DFT results

Si2N2O, recoiling O atom, sinoite structure, axes c < b < a, bonded to 2 Si, 200-atom cell at 0 K, kicked about 3° off [010], 74° from pointing at a bonded neighbour, on a line that passes 1.6 Å from the Si atom 0.4 Å ahead, one trajectory after a recoil of 18.8 eV / DFT-r2SCAN (remark: not checked against measurements) / max. PE over trajectory frames (perfect lattice taken as zero) 14.60 eV